Computed values

Q: What does LDA on r2SCAN+rVV10 geometries give for a polar o-phase (Pca21) HfO<sub>2</sub> (001) film with 6 layers of metal ions and vacuum on both sides (c as the polar axis, each termination takes up 2 H<sub>2</sub>O per cell of area 26 Å², terminations named for their as-cleaved polarity) (remark: not checked against measurements; the film left that phase as it relaxed, and what it became depends on the search; sensitive to the arrangement of H)?
A: The vacuum level difference between the polar faces (positive minus negative) is 0.01 eV.

Q: What does r2SCAN+rVV10 give for a polar o-phase (Pca21) Hf<sub>0.5</sub>Zr<sub>0.5</sub>O<sub>2</sub> (011) film with 8 layers of metal ions and vacuum on both sides (polar c axis, layer-by-layer Hf/Zr ordering, NH<sub>2</sub>⁻ and H⁺ adsorbed on the positive and negative faces respectively, each at 1 per 37 Å²) (remark: not checked against measurements; sensitive to the arrangement of H)?
A: The vacuum level difference between the polar faces (positive minus negative) is 0.93 eV.

Task: estimate the LDA on r2SCAN+rVV10 geometries result for a free-standing (001) film of 6 cation layers cut from polar orthorhombic (Pca21) ZrO2 (polar axis c, 1×2 cell, with 1 × (OH⁻ added on the positive face and H⁺ added on the negative face) per 53 Å² cell) (remark: not checked against measurements; sensitive to the arrangement of H).
Answer: vacuum level difference between the polar faces (positive minus negative) 1.17 eV